## N on Si's site near the interface of SiO2 on Si(001), 2.8 Å into the Si from interface 1
HSE06 hybrid DFT results
remark: one site in one model; shallow levels aren't counted; includes a wider rearrangement of the stack
thermodynamically stable charge state with the Fermi level at the Si valence band maximum: 1 e
thermodynamically stable charge state for EF at the Si CBM: -1 e